ThRh2 (P63/mmc) / r²SCAN / density: 12.81 g/cm³ / energy above competing phases: 16 meV/atom / cohesive energy: 6.44 eV/atom / states at Fermi level: 0.23 per eV per atom
PtCa (#194) / r²SCAN / density: 8.11 g/cm³ / energy above competing phases: -11 meV/atom / cohesive energy: 4.85 eV/atom / states at Fermi level: 0.31 per eV per atom